DFT results

Calculations on the (001) facet of tetragonal SnGe2 in I41/amd, No. 141 (H-capped slab of thickness 9.0 Å) with LDA yield an ionization energy of 4.39 eV.
Calculations on the (100) facet of monoclinic AlB5N6 in C2, No. 5 (11.9 Å thin film) with TASK yield an ionization energy of 6.98 eV.